Calculated properties

r2SCAN gives cubic Hg4 Ni1 (Im-3m) (r2SCAN-optimized geometry) a Sharvin conductance per unit area through the (001) plane of 0.280 ×10¹⁵ S/m², a Sharvin conductance per unit area through the (110) plane of 0.297 ×10¹⁵ S/m² and a Sharvin conductance per unit area through the (111) plane of 0.315 ×10¹⁵ S/m².